First-principles data

optPBE-vdW run on D03 Fe3Ga, Au at the Fe position (Au_{Fe}) (next to 4 Fe and 4 Ga), substituted fraction x = 1/24 (remark: doubtful: it includes the strain energy of another functional's geometry) finished: substitution energy = 0.51 eV
AM05 run on Na2TlAs (P2_1/m), Pb at the Na position (Pb_{Na}) (next to 4 As, 5 Na and 3 Tl), substituted fraction x = 1/24 (remark: doubtful: it includes the strain energy of another functional's geometry) finished: substitution energy = 0.86 eV
HSE06 run on Zn6S5Se (C222), neutral O interstitial (O_{i}), 24-atom cell, μ_i = μ_i(pure element) finished: formation energy = 0.41 eV
LDA run on TiRuFeGe (F-43m) finished: computed E_LUMO − E_HOMO = 0.045 eV
PBEsol run on UFe8Al4 (C2/m), Si substituting for Al, 1 in 8 (remark: doubtful) finished: a = 9.581 Å, b = 8.351 Å, cell length c = 4.704 Å, doped-site bond distance d_avg, averaged over the 14 nearest neighbours = 2.693 Å, change in cell volume per atom = -0.467 %
PBEsol run on Sc3ZnN (Imma), neutral antisite Zn on the N sublattice (Zn_{N}), 30-atom cell, μ_i = μ_i(pure element) finished: formation energy = 8.08 eV
SevenNet-0 (machine-learned potential) run on Zr2PtGe2 (C2/m) finished: arithmetic mean of the Voigt and Reuss shear moduli = 29.98 GPa, Young's modulus E in the Hill approximation = 83.79 GPa, ν_VRH = 0.397, longitudinal sound speed in the polycrystalline material = 4.329 km s⁻¹, shear sound speed (polycrystalline) = 1.787 km s⁻¹, Debye temperature derived from elastic moduli = 227.7 K
LDA run on MgCd5Y3Ag3 (Imm2) finished: density of states N(E) averaged over approximately E_F ± 0.4 eV = 0.444 states/eV per atom
PBEsol run on HfZrBi(100) surface (Pnma), 11.2-Å-thick slab finished: surface energy γ = 1.78 J/m²
r2SCAN run on Sc6BiSb3Te2 (C2) finished: volume = 25.8 Å^3/atom
HSE06 run on SiN2(110) surface (Pa-3), 7.9-Å-thick slab finished: IP = 6.21 eV
PBEsol run on Fe7Co (Fmmm) (remark: doubtful) finished: computed energy band gap = 0.00 eV
DD-r2SCANH run on Al5NAs4 (Cm) finished: computed maximum gap around the Fermi energy = 1.595 eV, computed E_LUMO − E_HOMO = 1.595 eV
r2SCAN run on CaTi2O4 (Cmcm), Mo substituting for Ti, 1 in 12 finished: density of states N(E) averaged over approximately E_F ± 0.4 eV = 0.281 states/eV per atom, net spin magnetisation per cell = 0.002 μ_B, maximum local spin moment = 1.053 μ_B
r2SCAN run on Ta5WC6 (C2/m), neutral missing C atom (v_{C}) (next to 6 Ta), simulation box of 36 atoms finished: density of states N(E) averaged over approximately E_F ± 0.4 eV = 0.338 states/eV per atom
PBEsol run on Fe2Pd9Bi (P4/mmm) finished: density of states N(E) averaged over approximately E_F ± 0.4 eV = 0.895 states/eV per atom, spin polarization near the Fermi level = -41.00 %, maximum local spin moment = 3.386 μ_B